Within LAK on r2SCAN geometries, an O atom (bonded to 2 Ga and 1 Zn at 1.78 to 1.95 Å) in gallium zinc oxide (amorphous, 2 Ga per 1 Zn) (undefected host, quenched structure no. 6) (remark: such values missed their lab check; a learned potential made the glass) is found to have a ¹⁷O quadrupole coupling C_Q (eQV_zz/h) of 4.62 MHz.
An O atom (bonded to 4 In at 2.12 to 2.24 Å) in indium zinc oxide (amorphous, 5 In per 1 Zn) (undefected host, quenched structure no. 5) was studied in r2SCAN with semicore states (remark: such values missed their lab check; a learned potential made the glass), where its ¹⁷O quadrupole coupling C_Q (eQV_zz/h) equals 2.45 MHz.
An O atom (bonded to 4 Zn at 1.93 to 2.04 Å) in gallium zinc oxide (amorphous, 1 Ga per 2 Zn) (undefected host, quenched structure no. 5) was studied in r2SCAN with semicore states (remark: such values missed their lab check; a learned potential made the glass), where its ¹⁷O quadrupole coupling C_Q (eQV_zz/h) equals 3.41 MHz.
An O atom (bonded to 2 In and 1 Ga; 2.73 Å from the defect) at an O vacancy (charge 0; the missing O was bonded to 2 In and 1 Ga; nearest metals In at 1.3 Å, In at 1.8 Å, Ga at 2.9 Å, Zn at 3.3 Å and Zn at 3.5 Å) in amorphous indium gallium zinc oxide with an atomic ratio of In:Ga:Zn = 1:3:2 was studied in LAK on r2SCAN geometries (remark: such values missed their lab check; a learned potential made the glass), where its ¹⁷O quadrupole coupling C_Q (eQV_zz/h) equals 2.60 MHz.